single Al adatom at an A-type step on Al(111) with 50% Ti in the edge row, at every other site | transition-state theory on r²SCAN+rVV10 with PBEsol's prefactor (remark: this method missed its lab check on barriers; probably depends on the cell's size; the slab's magnetism may be an artefact; the added element's arrangement is assumed) | terrace hopping rate per path at 25 °C: 4.5e+10 s⁻¹ | terrace hopping rate per path at 100 °C: 1.2e+11 s⁻¹
isolated Ag adatom on Pt(111) at an A step (square microfacet) | transition-state theory on r²SCAN+rVV10 with PBEsol's prefactor (remark: this method missed its lab check on barriers; the slab's magnetism may be an artefact; only a scale, as the barrier is under 3 kT) | terrace hopping rate per path at 250 °C: 9.1e+10 s⁻¹ | terrace hopping rate per path at 400 °C: 1.7e+11 s⁻¹